Simulation summary

We ran r2SCAN on SnNbO3F [Pna21] and found that its mass per unit volume is 5.37 g/cm^3, its formation energy ΔEcp relative to the most competing phases is 8 meV/atom and its cohesive energy Ec is 5.69 eV/atom.

When Na6WO4(O2)2 [P21/m] is calculated with r2SCAN, the mass per unit volume is 3.41 g/cm^3, the formation energy ΔEcp relative to the most competing phases is 119 meV/atom and the cohesive energy Ec is 4.14 eV/atom.